DFT results

Ag2Cu (P4/nmm), (101) surface, 8.2 Å film by hybrid DFT (HSE06) -> electron work function 4.21 eV
rhombohedral Zr$_3$C(11-20) (R-3m), 4.9 Å film by DFT-LDA -> electron work function 3.50 eV
cubic LaYAgZn(1 1 0) (F-43m), 10.3 Å film by DFT (PBEsol) -> electron work function 3.14 eV
hexagonal Sc$_3$Ru$_3$BP$_2$(10-10) (P-62m), 5.6 Å film by hybrid DFT (HSE06) -> electron work function 3.51 eV
tetragonal FrK$_2$CrO$_4$(1 0 0) (I-42m), 6.4 Å film by DFT (PBEsol) -> electron work function 1.47 eV
monoclinic HfTi$_2$VSe$_8$ (P2/m), 2D form, 2 layers by HSE06+D3(BJ) (remark: doubtful: this k-mesh is coarse for a metal) -> electron work function 6.01 eV
orthorhombic VCoNi$_2$Si$_5$(0 1 0) (Imm2), 7.6 Å film by TM -> electron work function 4.79 eV
AuAg$_4$In, film with its surfaces parallel to the (100) planes, about 13 Å thick (on the ordered crystal's own axes), with Cu for the outermost Ag by DFT (PBEsol) -> electron work function 4.63 eV
tetragonal TiVN(1 0 0) (P4/nmm), 6.0 Å film by DFT (r2SCAN) -> electron work function 3.44 eV
Sr2Pd2In3 (C2/m), (001) surface, 20.9 Å film by HSEsol -> electron work function 3.68 eV
TiZnBi (I4/mmm), (100) surface, 12.5 Å film by DFT (PBEsol) -> electron work function 4.00 eV
rhombohedral BaLa$_2$Co(11-20) (R-3m), 4.0 Å film by vdW-DF2 -> electron work function 2.69 eV